DFT results

With r2SCAN+rVV10, we obtain for AuSnBi (P-43m) a computed E_gap of 0.00 eV.
Calculations on C4H9NO2Se (P-1, no. 2) (+0.5% uniaxial deformation along [010]) with r2SCAN+D3(BJ) yield a computed E_gap of 4.26 eV.
With DFT-HSE06, we obtain for Zr5CdPb3 (P6_3/mcm, no. 193) a computed E_gap of 0.00 eV.
Calculations on Li2GeSe3 (Imm2, no. 44) with DFT-PBEsol yield a computed E_gap of 0.58 eV.